DFT results

## Cu6AuAl (P-6m2)
HSE06 results
computed energy gap: 0.00 eV

## HgCdSTe (R3m)
MACE-MPA-0 (machine-learned potential) results
formation energy per atom: -0.32 eV/atom

## bcc W, -0.5% axial strain in the [111] direction
GGA-PBEsol results
resistivity ρ at 300 K: 5.1 μΩ cm
experiment: unstrained W (Im-3m): resistivity = 5.49 μΩ cm (bulk)

## SrZrPd2 (P4/mmm)
GGA-PBEsol results
density of states within about 0.2 eV of the Fermi energy: 0.653 states/eV per atom
Voigt–Reuss–Hill shear modulus: 32.77 GPa
Young's modulus E in the Hill approximation: 86.57 GPa
c11: 134.3 GPa
c12: 67.07 GPa
c13: 47.17 GPa

## Ti2RuSi2 (Immm)
r²SCAN results
computed energy gap: 0.00 eV

## MgCo6P4 (P-6m2)
HSE06 results
density of states within about 0.4 eV of the Fermi energy: 0.318 states/eV per atom

## Cu2HgPbS4 (I-42m), ε_biax = +1% in the (001) plane
GGA-PBEsol results
volume per atom: 21.8 Å³ per atom

## BeF2 (I-42d)
LDA results
computed energy gap: 8.17 eV

## GaBNAs (P-6m2)
rev-vdW-DF2 results
Voigt–Reuss–Hill shear modulus: 41.05 GPa
Young's modulus E in the Hill approximation: 102.8 GPa
c11: 371.0 GPa
c12: 128.1 GPa
c13: 2.63 GPa
c33: 24.88 GPa

## MgSc2O4 (Fd-3m)
GGA-PBEsol results
volume per atom: 11.8 Å³ per atom

## Hf2Sn3S10 (P-3m1), [11-20], [0001] shear strain component = +3.6%
r2SCAN+D3(BJ) results
lowest optical-branch frequency at the BZ center (negative for an imaginary mode): 10.75 cm-1

## SnPb3S3Se (Pmmm)
HISS+SOC results
volume per atom: 26.3 Å³ per atom

## Ir3S8 (R-3)
r2SCAN+rVV10 results
density of states within about 0.4 eV of the Fermi energy: 0.232 states/eV per atom

## K2NbBiO6 (Fm-3m)
vdW-DF3-opt1 results
remark: doubtful
hole effective mass (harmonic mean over directions): 1.454 m0

## Cu4MnSe4 (I-42m)
GGA-PBEsol results
volume per atom: 18.6 Å³ per atom

## Co5Ni (P4/mmm)
r²SCAN results
lowest optical-branch frequency at the BZ center (negative for an imaginary mode): 119.2 cm-1

## Ga2AlNP2 (P3m1)
PET-OMAD-S+D3(BJ) (machine-learned potential) results
Voigt–Reuss–Hill shear modulus: 46.23 GPa
Young's modulus E in the Hill approximation: 120.6 GPa
c11: 161.3 GPa
c12: 66.77 GPa
c13: 65.28 GPa
c33: 211.5 GPa

## Ru2Pt (I4/mmm)
GGA-PBEsol results
phonon-limited basal-plane resistivity at 300 K: 6.451 μΩ cm
ρph(300 K) along c: 12.62 μΩ cm
total EPC strength λ: 0.395
300 K electron mean free path: 7.751 nm

## monoclinic AlNbO4 (C2/m)
r²SCAN results
volume per atom: 11.7 Å³ per atom

## BeNaAgSiSe4 (I-4), -0.8% axial strain in the [110] direction
HSE06 results
computed smallest direct gap: 2.698 eV

## CaAl2Ge2O8 (P-3), constrained to the SrAl2Ge2O8 lattice
DD-RSH-CAM results
computed smallest direct gap: 8.203 eV

## Lu3GaC (Pm-3m)
r²SCAN results
volume per atom: 20.7 Å³ per atom

## TaRh (P2/m)
r²SCAN results
volume per atom: 15.7 Å³ per atom

## Rb2TaNbO6 (Imm2)
GGA-PBEsol results
lowest optical-branch frequency at the BZ center (negative for an imaginary mode): 31.63 cm-1
mean high-frequency relative permittivity: 5.436
orientationally averaged refractive index in the long-wavelength limit: 2.332

## NiGe (P213)
HSE06 results
formation energy per atom: -0.18 eV/atom

## CdZnTe2 (P3m1)
PBEsol on HSE06 bands + spin-orbit coupling results
directionally averaged electron mobility at 300 K: 1080 cm²/(V s)
electron mobility (⊥ c, 300 K): 1068 cm²/(V s)
electron mobility parallel to c at 300 K: 1104 cm²/(V s)
orientation-averaged mobility of holes at 300 K: 145.7 cm²/(V s)
basal-plane hole mobility at 300 K: 184.8 cm²/(V s)
hole mobility along the c axis at 300 K: 67.61 cm²/(V s)

## IrAgCu3 (Cm), ε_biax = +1.2% in the (001) plane
SOGGA11 results
density of states within about 0.2 eV of the Fermi energy: 0.589 states/eV per atom
strain energy: 3.409 meV per atom
mean in-plane stress (negative in compression): 3.715 GPa

## CsK4H5 (C2/m), -1.5% biaxial strain in the (001) plane, other dimensions held
r²SCAN results
average nearest-neighbour interatomic distance: 2.778 Å
min. Cs–1NN distance: 3.038 Å
maximum first-shell bond length around cesium: 3.042 Å

## MgCdS2 (R3m), +1% axial strain in the [0001] direction
revTPSS results
computed smallest direct gap: 1.986 eV

## PbCO2Cl (C2/m), ε_biax = -1% in the (010) plane
r²SCAN results
volume per atom: 16.3 Å³ per atom

## Sr2Ag (Pnnm), pressurized to 2 GPa
r²SCAN results
lowest optical-branch frequency at the BZ center (negative for an imaginary mode): 36.65 cm-1

## NaAg2TiF7 (Cm)
GW (G0W0 from r2SCAN) results
computed energy gap: 4.65 eV